DFT (r2SCAN) predicts that tetragonal MoPt3 in I4/mmm has a mean density of states in a window of roughly ±0.2 eV centred on EF of 0.724 states/eV per atom and an avg. Fermi velocity vF of 4.516 10⁵ m/s.
DFT-PBEsol gives tetragonal ZrIr6Al in P4/mmm (uniaxial strain ∥ [001]: +2%, transverse dimensions constant) a mean density of states in a window of roughly ±0.2 eV centred on EF of 0.888 states/eV per atom, an energy difference ΔE with respect to the unstrained lattice of 7.302 meV/atom and a uniaxial stress (+ tensile, − compressive) of 7.575 GPa.
rMGGAC predicts that cubic NbCo2Pb in Fm-3m has a mean density of states in a window of roughly ±0.2 eV centred on EF of 0.405 states/eV per atom, an avg. Fermi velocity vF of 2.973 10⁵ m/s, a spin polarization P close to the Fermi level of 96.42 % and a max. atomic spin moment ms of 1.514 μ_B.
LDA (VWN) gives WCo2 in Fd-3m (spins ferromagnetic) a mean density of states in a window of roughly ±0.2 eV centred on EF of 1.651 states/eV per atom and a max. atomic spin moment ms of 0.000 μ_B.